[PBE+D3(BJ)] W2MoS5Te in Cm, monoclinic, two-dimensional (2D) nanosheet, 2 monolayers (remark: doubtful): m_e* = 0.85 m₀
[PBE+D3(BJ)] CdCl2 in R-3m, sheet, 2 layers: m_e* = 0.42 m₀